LAK gives alpha-Rh2As (geometry optimized at the r²SCAN level) a ρλ at constant λ of 10.3 ×10⁻¹⁶ Ω m².
rev-vdW-DF2 predicts that an ordered monolayer of the thiol C2H6S (R-SH → RS* + ½ H2, R = ethyl) on pristine TiN(100) (3.74 × 10¹⁴ molecules/cm², 1 per cell) has a ⟨N_bonds⟩ (molecule–surface) of 2 per molecule and a mean bond length between adsorbate S and surface Ti of 2.64 angstrom.
B2GP-PLYP-D3(BJ)//ωB97X-D3(BJ) predicts that the gas-phase dissociation Ru(CO)(PMe3) → Ru(PMe3) + CO (remark: not checked against measurements; a ground state's spin is unsure; spin-contaminated) has a dissociation energy at 0 K of 2.82 eV.
HSE06 on r2SCAN geometries predicts that an In atom (bonded to 6 O at 2.12 to 2.63 Å) in amorphous indium gallium zinc oxide with an atomic ratio of In:Ga:Zn = 2:2:1 (undefected host, quenched structure no. 6) (remark: such values missed their lab check, which had only other elements; a learned potential made the glass; the sign means little, as η is near 1) has a nuclear quadrupole interaction constant C_Q(¹¹⁵In) of 217 MHz.
HSE06 predicts that N on O's site next to Si on Ga's site in InGaZnO4 (P2/m) (Ga and Zn ordered in rows, charge +1, spin 1/2, on the O site with 2 Ga and 2 Zn at a mean 2.03 Å, about C1 symmetry, nucleus: Zn with 3 O at 1.97 to 2.00 Å and 1 N at 2.04 Å, 2.04 Å from the atom with the most spin) (remark: the isotropic part lacks core polarization) has a zinc-67 hyperfine interaction along the principal axis of weakest coupling of -18.6 MHz, a principal component of A(⁶⁷Zn) with the second-largest absolute value of -19.5 MHz and a zinc-67 hyperfine interaction along the principal axis of strongest coupling of -22.3 MHz.
ωB97X-D3(BJ) gives gaseous RhCl(CO)⁺ (doublet, cation of: carbonylchlororhodium) a harm. freq. (mode 1/6, ascending) of 100 cm⁻¹, a harm. freq. (mode 2/6, ascending) of 368 cm⁻¹, a harm. freq. (mode 3/6, ascending) of 407 cm⁻¹, a harm. freq. (mode 4/6, ascending) of 438 cm⁻¹, a harm. freq. (mode 5/6, ascending) of 448 cm⁻¹ and a harm. freq. (mode 6/6, ascending) of 2319 cm⁻¹.
r²SCAN predicts that a Zn atom (with a share of the trapped electrons; neighbours O at 1.98, 2.02 and 2.09 Å; nearest metal In at 2.64 Å; 2.36 Å from the defect) at interstitial H (charge -1; as a hydroxyl; nearest metals Zn at 2.4 Å, Zn at 2.5 Å, In at 2.5 Å, In at 2.9 Å and In at 3.3 Å) in amorphous In-Ga-Zn oxide (In:Ga:Zn = 5:1:3) (remark: a learned potential made the glass; it may ionize in a larger cell; metals trap two of the electrons, and in HSE06 such forms are almost never as stable as charge +1; includes a lasting rearrangement of the glass) has an additional s electron count in the atom's sphere compared with its defect-free value of 0.09.
transition-state theory on ωB97M-V//r2SCAN+rVV10 gives the reaction Mo(CO)6 → MoC6O6(NH2)* (in which the surface's Si-N bond parts, with what it took from the surface in brackets) at a full inhibitor layer of acetylacetone (enol) (bound by Hacac + NH2* → C5H7O2* + NH3; 3.4 per nm²) on a-Si3N4 with an areal density of 4.3 per nm² for NH2 and 4.3 per nm² for NH (A = 1.16 nm², P = 10 Pa) (remark: not checked against measurements; from a constrained structure, not a true saddle; its edge-sharing tetrahedra may be unusually reactive; one patch of a glass that a learned potential made; the slab has a lower form; with estimated vibrations) a common logarithm of the forward reaction rate coefficient (per second, from the adsorbed state) at 250 °C of -31.0.
r²SCAN predicts that polar orthorhombic (Pca21) Hf0.5Zr0.5O2 with Gd on 6.25% of the cation sites and compensating vacancies on 1.56% of the O sites (coherently strained (111) film, +3% biaxial, disorder represented by one Hf15Zr15Gd2O63 quasirandom cell, single ferroelectric domain, 1-axis long, 3-axis parallel to the fluorite-referenced polarization) (remark: not checked against measurements; the polar phase is strongly distorted) has a piezoelectric stress constant e33 of -2.60 C/m², a piezoelectric stress constant e31 of -4.73 C/m², a piezoelectric stress constant e32 of -3.47 C/m², a piezoelectric stress constant e15 of -0.58 C/m² and a piezoelectric stress constant e24 of 0.75 C/m².
transition-state theory on rev-vdW-DF2//r2SCAN+rVV10 gives the reaction Hf(NEtMe)4 → C12H31HfN4* + H* (by C-H scission; Hf(NEtMe)4 = tetrakis(ethylmethylamido)hafnium) at a full inhibitor layer of pyridine (bound by pyridine → C5H4N* + ½ H2; 4.7 per nm²) on clean (111) facet of Cu (A = 1.48 nm², P = 10 Pa) (remark: not checked against measurements; a higher saddle may lie on the way; assumes that the H is carried off; the inhibitors move aside, over an unknown barrier; with estimated vibrations) a log10 of the site-normalized net reaction rate in s⁻¹ at 150 °C, with competing channels neglected of -30.0, a log10 of the site-normalized net reaction rate in s⁻¹ at 250 °C, with competing channels neglected of -25.1 and a log10 of the site-normalized net reaction rate in s⁻¹ at 350 °C, with competing channels neglected of -21.7.
r²SCAN gives an In atom (neighbours O at 2.09, 2.10, 2.12, 2.17 and 2.33 Å; nearest metal Ga at 3.14 Å; 2.46 Å from the defect) at an O vacancy (charge +1; the missing O was bonded to 3 In and 2 Zn; nearest metals In at 2.4 Å, Zn at 2.4 Å, In at 2.5 Å, Zn at 2.5 Å and In at 2.6 Å) in amorphous indium gallium zinc oxide with an atomic ratio of In:Ga:Zn = 4:1:1 (remark: not checked against measurements; a learned potential made the glass; it may ionize in a larger cell; this method's Ga and In couplings were 30 to 70% too small in two measured radicals; the isotropic part lacks core polarization; this form is never the stable one in HSE06) an isotropic ¹¹⁵In HFCC of 188 MHz, a principal ¹¹⁵In hyperfine coupling constant of least magnitude of 184 MHz, a principal ¹¹⁵In hyperfine coupling constant of intermediate magnitude of 184 MHz and a ¹¹⁵In hyperfine coupling tensor principal component (largest in magnitude) of 196 MHz.
ωB97M-V/SMD//B3LYP-D4 with no outer waters gives the [Ni(CO3)(H2O)4] species in an aqueous medium (distorted octahedral, triplet, ligand bound by 2 O; ligand, in any protonation state: carbonate) a Wiberg bond index between Ni and the ligand O atom of 0.22 and a Ni–O(H2O) WBI of 0.15.